DFT results

HoPtF₇ (P2₁/c, no. 14) / DFT (r2SCAN) / average Bader charge of Ho: 2.43 e / average Bader charge of Pt: 2.11 e / average Bader charge of F: -0.65 e